First-principles data

rev-vdW-DF2 gives atomic N adsorbed on Ru(0001) precovered with 1.3 dmpd per nm² (1.59 nm² cell, dmpd: 2,4-dimethylpentadienyl) a minimum adsorbate–surface N–Ru distance of 1.92 Å.